Calculated properties

## FeMnPd2 (P4/mmm)
DFT (r2SCAN) results
mass density: 9.43 g/cm³
E_hull (compound itself excluded from the hull): 54 meV per atom
cohesive energy: 4.31 eV per atom
total DOS at the Fermi energy: 0.76 per eV per atom